r²SCAN gives NdCu2Si2 [I4/mmm] (remark: 4f moments left out) a net magnetization of 0.0 μ_B/atom.
r²SCAN predicts that BiSb3O6 [P-1] has a net magnetization of 0.0 μ_B/atom.
r²SCAN gives ramsdellite-type titania a net magnetization of 0.0 μ_B/atom.
PBEsol predicts that Hf15Ge16 [Cm] has a net magnetization of 0.0 μ_B/atom.
r²SCAN gives VIrGe [F-43m] a net magnetization of 0.0 μ_B/atom.
r2SCANh predicts that Mg13BeSn13SiP28 [P1] has a net magnetization of 0.0 μ_B/atom.
r²SCAN gives Ni3Be2 [I4/mmm] a net magnetization of 0.0 μ_B/atom.
r2SCAN+U gives layered LCO [R-3m] a net magnetization of 0.0 μ_B/atom.
r²SCAN gives HfOS (hafnium oxysulfide) [P4/nmm] a net magnetization of 0.0 μ_B/atom.
PBEsol predicts that Zr2Sn [P63/mmc] has a net magnetization of 0.0 μ_B/atom.
r2SCAN+rVV10 gives ordered In2Se1.5S1.5 [I-4m2] a net magnetization of 0.0 μ_B/atom.
r²SCAN predicts that MoFeGe [F-43m] has a net magnetization of 0.0 μ_B/atom.
HSEsol gives AgAu2Sc2InO6 [C2/m] a net magnetization of 0.0 μ_B/atom.
r2SCAN+U predicts that Ba3V2O8 [R-3m] has a net magnetization of 0.0 μ_B/atom.
r²SCAN predicts that Sm9Fe8Ge12O48 [C2] (remark: 4f moments left out; the magnetic order is undecided) has a net magnetization of 0.0 μ_B/atom.
r²SCAN predicts that GaZr2SiTe2 [P-4m2] has a net magnetization of 0.0 μ_B/atom.